DFT results

compound	system	theory	remark	mean B–N distance (defect B to 3 N neighbours) [Å]	total spin moment m_spin [μB]
GaN (gallium mononitride)	B_Ga–V_Ga, defect charge 0, C1 point symmetry	r²SCAN	the ground state's spin is unsure	1.632	3